First-principles data

Compound  Space group  System  Functional  Remark  Result
clean (10-10)-oriented AlN surface  -  surface Al atom (bonded to 3 N, and to N of the adsorbate; 0.1 Å above the adsorbate-free surface's top heavy atom; one of 3 alike) beside reacted ZrCp(NMe2)3 (split into C9H17N2Zr (on Al and N) and C2H6N (on Al)), coverage 0.59 × 10¹⁴ cm⁻²  HSE06 ΔSCF on r²SCAN+rVV10 geometries  its lab check passed, but had no case like this; its calibration, in a metal, may not carry over; other products may be lower  core-level Al 2p3/2 binding energy (from the vacuum level of the adsorbate-free surface, calibrated to one measured line) 77.43 eV
the third transition state in the aqueous cleavage of the Ge-O bond of Ge(OGeH3)2(OH)-OGeH3 (a cluster model of GeO2) by acid hydrolysis with H3O⁺  -  3 further explicit waters, etchant at 1 mol/L, associative path; at this point: Ge-O breaks  ωB97M-V/SMD//B3LYP-D4  -  Ge-O Wiberg bond order (bond to the leaving group) 0.17; intrinsic atomic orbital charge on the central Ge 1.73 e; intrinsic atomic orbital charge on the leaving O -0.81 e
gaseous P(OH)(OiPr)2  -  name: hydroxydiisopropoxyphosphine  binary-encounter-Bethe (BEB) theory on G0W0 levels//ωB97X-D3(BJ)  not checked against measurements  electron energy at the peak of the ionization cross section 78 eV
second transition state in the aqueous cleavage of the Si-C bond of Si(OH)3-CH3 (a cluster model of a low-k organosilicate) by acid hydrolysis with H3O⁺  -  no further explicit waters, etchant at 1 mol/L, direct path with no adduct; at this point: Si-O forms and Si-C breaks  ωB97M-V/SMD//B3LYP-D4  -  Si-C Wiberg bond order (bond to the leaving group) 0.17; intrinsic atomic orbital charge on the central Si 1.99 e; intrinsic atomic orbital charge on the leaving C -0.67 e; Si-O Wiberg bond order (forming bond) 0.05
otherwise H-terminated Si(110)  -  band of the antisymmetric C-H stretch of CH3 bonded to Si (2 modes per cell) at the reacting site after the step SiH3CH3(g) → SiH3* + CH3* (at two bonded surface atoms (bare Si and bare Si)), 1.3 nm² per periodic cell  rev-vdW-DF2  not checked against measurements; the product may have lower forms  infrared intensity (per cell, field normal to the surface) 0.0 km/mol
a-InGaZnO (In:Ga:Zn = 1:1:2)  -  O atom (bonded to 1 In, 1 Ga and 2 Zn at 1.95 to 2.09 Å), quenched structure 8, no defects  r²SCAN with semicore states  such values missed their lab check; a learned potential made the glass  quadrupole coupling C_Q of ¹⁷O 2.34 MHz
homogeneous gas reaction MoO2Cl2 + GeH4 → Mo(GeH3O)(OH)Cl2 (addition route)  -  -  PBE0-D3(BJ)//ωB97X-D3(BJ)  not checked against measurements  activation enthalpy at 298 K (from separated reactants, singlet path) 149.6 kJ/mol
SiC  F-43m  Ni_Si substitutional defect at a 90° Shockley partial with C core, Burgers vector 1/6⟨112⟩, line along ⟨110⟩, glide plane (111), core structure: glide set, with the double-period reconstruction, one defect per 12.3 Å of line  r2SCAN meta-GGA  this method missed its lab check in Si  binding energy to the dislocation (positive if they attract, Fermi level 0.52 eV above the valence band) 1.40 eV; binding energy to the dislocation (positive if they attract, Fermi level 1.72 eV above the valence band) 1.26 eV
alpha-Al2O3  R-3c  Ga on the Al site neighboring Y on the Al site (GaAl–YAl), charge +1, spin 1/2, about C1 symmetry, nucleus: Al with 6 O at 1.84 to 1.98 Å, 1.87 Å from the atom with the most spin  r²SCAN on HSE06 geometries  the isotropic part lacks core polarization  isotropic ²⁷Al hyperfine coupling a -17.4 MHz; axial ²⁷Al hyperfine coupling b (A∥ = a + 2b) 0.64 MHz
aqueous AlCl2(H2O)-SbH2  -  before any attack on the bond shown by the dash  B3LYP-D4/C-PCM  -  Al-Sb distance (bond to the leaving group) 2.647 Å
vitreous WO3  -  one N2 molecule, static geometry at the minimum-energy site of one simulation cell, centre 2.48 Å from the closest atom of the guest-free glass, closest contact N···W = 2.66 Å  r²SCAN+rVV10  a learned potential made the glass; bonds of the glass change; its cells are open ones, with large voids; counted from a lower form of the glass  harmonic wavenumber of the guest with the glass held still (highest mode) 2510 cm-1; harmonic wavenumber of the guest with the glass held still (2nd highest mode) 240 cm-1; harmonic wavenumber of the guest with the glass held still (3rd highest mode) 190 cm-1; harmonic wavenumber of the guest with the glass held still (4th highest mode) 150 cm-1; harmonic wavenumber of the guest with the glass held still (5th highest mode) 120 cm-1; harmonic wavenumber of the guest with the glass held still (6th highest mode) 60 cm-1
amorphous indium zinc oxide with an atomic In:Zn ratio of 5:1  -  O atom (bonded to 4 In; 3.56 Å from the defect) at interstitial H (charge -1; as a hydroxyl; nearest metals Zn at 2.4 Å, In at 2.6 Å, In at 2.6 Å, In at 2.7 Å and In at 2.9 Å)  HSE06 on r²SCAN geometries  such values missed their lab check; a learned potential made the glass; metals trap two of the electrons, and in HSE06 such forms are almost never as stable as charge +1; includes a lasting rearrangement of the glass  quadrupole coupling C_Q of ¹⁷O -2.48 MHz
wet-etch step in which H3PO4 in water breaks the Sc-O bond of the Sc2O3 cluster model Sc(OH)F(H2O)-OSc(OH)2(H2O)  -  microsolvated by 3 additional H2O, etchant at 1 M, associative route (new group binds the metal first), not the lowest identified  PBE0-D3(BJ)/SMD//B3LYP-D4  this method missed its lab check; the metal has fewer neighbors than in many solids, so may react far more easily than its film; the metal may hold too few waters; ωB97M-V's barriers on metals are below measured ones; forms with a further bridge, which can be much lower, were left out  Gibbs energy barrier at 25 °C (largest rise from the reactants or any minimum reached first) 44.7 kJ/mol
the gas-phase protolysis B(CH3)3 + CH3SH → B(CH3)2(SCH3) + CH4  -  -  ωB97X-D3(BJ)  -  B-S distance (new bond in the first product) 1.79 Å; B-S Mayer bond order (new bond in the first product) 1.38; Hirshfeld charge on the B in the first product 0.13 e; H-C distance (new bond in the second product) 1.10 Å; H-C Mayer bond order (new bond in the second product) 1.00
pristine β-Ga2O3(010)  -  surface Ga atom (bonded to 3 O, and to Br of the adsorbate; 0.1 Å below the adsorbate-free surface's top heavy atom; Ga-O 1.81 to 1.87 Å, Ga-adsorbate Br 2.41 Å) beside reacted HBr (split into Br (on Ga) and H (on O)), coverage 0.73 × 10¹⁴ cm⁻²  HSE06 ΔSCF on r²SCAN+rVV10 geometries  its lab check passed, but had no case like this; the surface is metastable, as it has a lower form; other products may be lower  core-level Ga 2p3/2 binding-energy shift (relative to the substrate's own line) 0.90 eV
amorphous In-Zn oxide (In:Zn = 1:2)  -  Zn atom (neighbours O at 1.89, 1.90, 2.07 and 2.12 Å; nearest metal Zn at 2.89 Å; 2.42 Å from the defect) at interstitial H (charge +1; as a hydroxyl; nearest metals Zn at 2.4 Å, Zn at 2.5 Å, In at 2.7 Å, In at 2.7 Å and Zn at 3.0 Å)  r2SCAN meta-GGA  such values missed their lab check; a learned potential made the glass  quadrupole coupling C_Q of ⁶⁷Zn -30.0 MHz; field-gradient asymmetry η 0.38